a-Te42Se30As28
functional: r2SCAN with HSE06's shift
remark: a learned potential made the glass; this method failed a lab check: Tauc gap, between like materials
calculated Tauc gap energy E_T: 0.890 eV

a-Si0.71Al0.23B0.06OxNy (N/(N+O) = 0.3)
functional: DFT-r2SCAN
remark: a learned potential made the glass
static dielectric constant: 6.03